## α-cristobalite SiO2(101) with 4.9 single silanols per nm², O atom (in C4H10GaO3; bonded to O and Ga; accepting an H bond from O) of the adsorbed product of the step O-GaEt2* + O3 → O-GaEt(OOOEt)* (earlier: GaEt3 binds at O-H and loses Et as C2H6), coverage 0.61 per nm²
PBEsol ΔSCF on r2SCAN+rVV10 geometries results
remark: its lab check passed, but had no case like this; the product may have lower forms
O 1s BE (vs. E_vac of the adsorbate-free surface, one-point calibration to experiment): 537.71 eV
EB(O 1s) − EB(substrate O 1s): -0.23 eV